Calculated properties

PBE run on W3Ge2Si4(100) surface (space group C2/m, monoclinic), 12.0 Å thick film finished: average nearest-neighbour interatomic distance = 2.603 angstrom, separation of the film's two opposite outermost atomic planes = 11.12 angstrom, min. internuclear distance = 2.518 angstrom
PBE run on zinc blende GaSb(110) surface, 6.6 Å thick film finished: average nearest-neighbour interatomic distance = 2.684 angstrom, separation of the film's two opposite outermost atomic planes = 4.903 angstrom, min. internuclear distance = 2.671 angstrom